Simulation summary

Calculations on CH3CHOH adsorbed on the Mo(110) surface precovered with 1.8 × 10^14 CH2CHCHCH2/cm² (1.12 nm² cell) with RPBE//rev-vdW-DF2 (remark: the same calculation in rev-vdW-DF2 missed its lab check on clean surfaces) yield a formation energy (against CH4(g), H2O(g) and H2(g)) of 2.43 eV and a change in adsorption energy from the clean surface (positive if weaker) of 0.29 eV.
Calculations on Al(CH3CH(CH2)CH3) adspecies on the (110) surface of Al/Co-terminated CoAl with r2SCAN+rVV10//rev-vdW-DF2 (remark: the same calculation in rev-vdW-DF2 missed its lab check; the slab's lower magnetic state isn't used) yield a formation energy (against Al(s), CH4(g) and H2(g)) of 1.06 eV.
Calculations on Ru(chd)(CO) adsorbed on Al-terminated RuAl(100) (chd: 1,3-cyclohexadiene) with optB88-vdW//rev-vdW-DF2 (remark: the same calculation in rev-vdW-DF2 missed its lab check) yield a formation energy (against Ru(s), CH4(g), H2O(g) and H2(g)) of 6.00 eV.
With r2SCAN, we obtain for N on O's site in amorphous In-Ga-Zn oxide (In:Ga:Zn = 2:2:1) (at an O site originally bonded to Ga at 1.93 Å, In at 2.09 Å, Zn at 2.15 Å, In at 2.15 Å, Fermi level at the conduction band minimum, against ½N2 and ½O2) (remark: a learned potential made the glass; not checked against measurements, and a related check on crystals missed; one site in one model) a formation energy (charge +1) of 5.77 eV and a formation energy (charge -1) of 4.43 eV.
Calculations on the N_O defect in a-In-Ga-Zn-O with a cation ratio of In:Ga:Zn = 1:1:4 (at an O site originally bonded to Ga at 1.84 Å, Zn at 1.99 Å, In at 2.18 Å, Zn at 2.25 Å, Fermi level at the conduction band minimum, against ½N2 and ½O2) with HISS (remark: a learned potential made the glass; not checked against measurements, and a related check on crystals missed; a single hole may be bound too weakly; one site in one model) yield a formation energy (charge 0) of 4.79 eV.
With r2SCAN+rVV10//rev-vdW-DF2, we obtain for TiI2 adsorbed on N/Ti-terminated TiN(100) (remark: the same calculation in rev-vdW-DF2 missed its lab check) a formation energy (against Ti(s), HI(g) and H2(g)) of -4.09 eV.
Calculations on the CH2CC adsorbate on Ru(10-11) with RPBE//rev-vdW-DF2 (remark: the same calculation in rev-vdW-DF2 missed its lab check) yield a formation energy (against CH4(g) and H2(g)) of 3.50 eV.
With r2SCAN, we obtain for interstitial O in amorphous InGaZnO4 of low density (5.24 g/cm³) (at a site where it rests at charge 0 as a peroxide ion, with O bonded to Ga at 1.93 Å, In at 2.14 Å, and O bonded to In at 2.24 Å, Zn at 2.31 Å, In at 2.31 Å, Fermi level at the conduction band minimum, against ½O2) (remark: a learned potential made the glass; not checked against measurements, and a related check on crystals missed; a single hole may be bound too weakly; one site in one model) a formation energy (charge -1) of 0.33 eV.
With RPBE//rev-vdW-DF2, we obtain for adsorbed CH3C(CH2)(CH3)N on tetragonal MoSi2(112) (Si termination, Si precoverage 16.9 nm⁻²) (1.24 nm² cell) (remark: the same calculation in rev-vdW-DF2 missed its lab check on clean surfaces; the surface itself rearranges; the layer rearranges into a lower form than its reference) a formation energy (against CH4(g), NH3(g) and H2(g)) of 3.35 eV and a change in adsorption energy from the clean surface (positive if weaker) of -0.33 eV.
With RPBE//rev-vdW-DF2, we obtain for Nb(cyclo[CCHCHCHCH])(CO)4 adsorbed on Si-terminated NbSi2(10-12) (remark: the same calculation in rev-vdW-DF2 missed its lab check; the surface itself rearranges; some starts fell apart, so it may be short-lived) a formation energy (against Nb(s), CH4(g), H2O(g) and H2(g)) of 14.97 eV.
Calculations on adsorbed SiH2F on the Ni-terminated (100) surface of δ-Ni2Si (axis convention b < a < c) with optB88-vdW//rev-vdW-DF2 (remark: the same calculation in rev-vdW-DF2 missed its lab check) yield a formation energy (against HF(g), SiH4(g) and H2(g)) of -2.82 eV.
Calculations on atomic C adsorbed on Ir(111) precovered with 3.9 C per nm² (1.03 nm² cell) with rev-vdW-DF2 (remark: this method missed its lab check on clean surfaces; the search may have missed a lower arrangement of the layer) yield a formation energy (against CH4(g) and H2(g)) of 2.18 eV and a change in adsorption energy from the clean surface (positive if weaker) of 0.80 eV.
Calculations on atomic N adsorbed on N-terminated ε-TaN(10-11) with RPBE//rev-vdW-DF2 (remark: the same calculation in rev-vdW-DF2 missed its lab check) yield a formation energy (against NH3(g) and H2(g)) of -0.42 eV.
With r2SCAN+rVV10//rev-vdW-DF2, we obtain for SiCl2CH3 adsorbed on Si-terminated C49-TiSi2(021) (axes a < c < b) (remark: the same calculation in rev-vdW-DF2 missed its lab check) a formation energy (against CH4(g), SiH4(g), HCl(g) and H2(g)) of -2.46 eV.
Calculations on adsorbed N(CH3)2 on the silicon-terminated (210) surface of HfSi (indexed with b < c < a) with optB88-vdW//rev-vdW-DF2 (remark: the same calculation in rev-vdW-DF2 missed its lab check) yield a formation energy (against CH4(g), NH3(g) and H2(g)) of 0.87 eV.
With r2SCAN, we obtain for oxygen vacancy near the HfO2/Si(001) interface (3.2 Å into the amorphous HfO2 from interface 2, the lower (001) face of Si against HfO2, at a site bonded to 3 Hf, Fermi level at the VBM of Si, against O2 molecules) (remark: one site in one model; not converged with the cell's size; a lower structure may be missing; not checked against measurements) a formation energy (charge +2) of 5.95 eV.
Calculations on the CH3CH2CH2 adsorbate on Rh(111) with optB88-vdW//rev-vdW-DF2 (remark: the same calculation in rev-vdW-DF2 missed its lab check) yield a formation energy (against CH4(g) and H2(g)) of 1.52 eV.
Calculations on H_i defect in amorphous In-Ga-Zn oxide, cation ratio In:Ga:Zn = 5:1:6 (mean over 8 sites with 1 In + 1 Zn around the site, Fermi level at the conduction band minimum, against ½H2) with HSE06 (remark: a learned potential made the glass; not checked against measurements) yield a formation energy (charge -1, counting only the hydride at -1) of 1.38 eV.
With DD-PBE0, we obtain for N on O's site in amorphous In2O3 (at an O site originally bonded to In at 2.12 Å, In at 2.15 Å, In at 2.17 Å, In at 2.47 Å, Fermi level at the conduction band minimum, against ½N2 and ½O2) (remark: a learned potential made the glass; not checked against measurements, and a related check on crystals missed; a single hole may be bound too weakly; one site in one model) a formation energy (charge 0) of 4.61 eV.
With r2SCAN, we obtain for a neutral vacancy on the Co sublattice in CoSi2 (Fm-3m) (remark: not checked against measurements) a formation energy (against bulk Co) of 2.06 eV.
With r2SCAN+rVV10//rev-vdW-DF2, we obtain for the Si(CH3)3 adsorbate on W(110) (remark: the same calculation in rev-vdW-DF2 missed its lab check) a formation energy (against CH4(g), SiH4(g) and H2(g)) of -0.77 eV.
Calculations on cyclo[CH(O)CHCHCHCH](ads) on Co(0001) with RPBE//rev-vdW-DF2 (remark: the same calculation in rev-vdW-DF2 missed its lab check) yield a formation energy (against H2O(g), CH4(g) and H2(g)) of 7.50 eV.
Calculations on interstitial O in amorphous In-Ga-Zn oxide (In:Ga:Zn = 2:3:1) (mean over sites, Fermi level at the conduction band minimum, against ½O2) with HISS (remark: a learned potential made the glass; not checked against measurements, and a related check on crystals missed) yield a formation energy (charge 0) of 0.98 eV and a formation energy (charge -2) of -2.06 eV.
Calculations on BC on Si-terminated NiSi2(111) with rev-vdW-DF2 (remark: this method missed its lab check) yield a formation energy (against BH3(g), CH4(g) and H2(g)) of 2.11 eV.